First-principles data

Q: What does r²SCAN+rVV10 give for a film of β′-TaRu(101) on cubic CdTe(100)?
A: The shortest nearest-neighbor distance across the interface is 2.61 Å and the interface dipole Δ is -0.900 eV.

Q: What does r²SCAN+rVV10 give for a film of cubic ZrRu(110) on monoclinic CaTiSiO5(100)?
A: The shortest nearest-neighbor distance across the interface is 2.08 Å and the interface dipole Δ is 0.372 eV.

Task: estimate the r²SCAN+rVV10 result for I4/mmm TiAl3(112) on P3121 GaPO4(10-10).
Answer: shortest nearest-neighbor distance across the interface 1.89 Å and interface dipole Δ 0.257 eV

Q: What does r²SCAN+rVV10 give for a film of bcc Nb(100) on rock-salt PbPo(100)?
A: The shortest nearest-neighbor distance across the interface is 2.97 Å and the interface dipole Δ is -0.420 eV.